Calculated properties

At the r2SCAN molecular dynamics level, the recoil ejection of Cl from the surface of amorphous SiO2 with free surface OH in reconstructed form, with HCl added at 0.7 per nm² (Cl atom 0.33 Å below the topmost atom, with 1 Cl-Si bond to the surface, recoil along the outward surface normal, 1.45 nm² cell, 0 K) (remark: not checked against measurements; a learned potential made the glass) shows an outward E_kin of Cl after escape (estimate for 6.906 eV recoil) of 0.35 eV and an outward E_kin of Cl after escape (estimate for 7.35 eV recoil) of 0.84 eV.

According to r2SCAN molecular dynamics, the recoil ejection of Cl from the surface of Si0.5Ge0.5 (100) (2×1) dimer-reconstructed surface, one H per dimer atom, partly Cl-substituted (0.8 Cl/nm² in place of H) (momentum imparted along the outward normal to the topmost atom, Cl, held to the surface by 1 Cl-Si bond, 1.22 nm² surface cell at 0 K) (remark: not checked against measurements) has an outward E_kin of Cl after escape (estimate for 4.978 eV recoil) of 0.15 eV and an outward E_kin of Cl after escape (estimate for 6.13 eV recoil) of 1.50 eV.